Calculated properties

| formula | case | method | remark | shift of the vacuum level from the unmodified surface, relative to the potential deep in the slab [eV] |
|---|---|---|---|---|
| 4H-SiC(000-1) with a full H monolayer on the surface C atoms, after 12.2 nm⁻² of the H have been replaced by Cl | surface unit cell of 0.98 nm² | rev-vdW-DF2//r2SCAN+rVV10 | a rebuilt layer, which a real surface needn't reach; on the hexagonally stacked one of this polytype's two terraces; r2SCAN+rVV10 missed its lab check on level shifts | 2.62 |
| α-quartz SiO2(10-10) with 7.6 vicinal silanols per nm², after adsorbing 4.6 HCl per nm² | surface unit cell of 1.31 nm² | HSE06//r2SCAN+rVV10 | - | 0.30 |